Computed values

triclinic AgPdBr5 [P-1, #2] by r²SCAN+rVV10 → density 5.46 g/cm³, energy above competing phases 14 meV/atom, cohesive energy 2.47 eV/atom
monoclinic NiCoF6 [P2_1/c, #14] by r²SCAN+U → formation energy -1.97 eV per atom
tetragonal RbLaOsO4 [P4/nmm, #129] by r2SCAN → density 7.38 g/cm³, cohesive energy 5.55 eV/atom, states at Fermi level 0.29 per eV per atom
monoclinic CaNi3O6 [C2/m, #12], compare: mixture by LDA → volume in LDA 10.98 Å³ per atom, formation energy in LDA -1.531 eV per atom, largest moment on an atom in LDA 0.72 μB
tetragonal CdNi2O4 [I4_1/a, #88] by r²SCAN+U → volume 11.0 Å³ per atom
tetragonal NbSn13 [P4/m, #83] by r2SCAN → volume 27.6 Å³ per atom
Mn3B [Cmcm] by r2SCAN → largest atomic moment 2.94 μB, magnetisation 0.00 T, size of the spin polarisation at Fermi level 0.0 %, lead of parallel spins over the best other order -215 meV per magnetic atom
Fe2GaMoO6 [Pna21] by r²SCAN+U → density 5.59 g/cm³, energy above competing phases 33 meV/atom
orthorhombic Cs2CuNbSe4 [Fddd, #70] by r²SCAN+rVV10 → density 4.65 g/cm³, energy above competing phases -16 meV/atom, cohesive energy 4.07 eV/atom
CaMgO2 [Fd-3m] by r²SCAN+U → volume 11.5 Å³ per atom
C14 WBe2 [P63/mmc] by PBE → bulk modulus 219 GPa
monoclinic Na2CoMnO4 [P2/m, #10] by r2SCAN → largest atomic moment 2.62 μB, magnetisation 0.00 T, lead of parallel spins over the best other order -65 meV per magnetic atom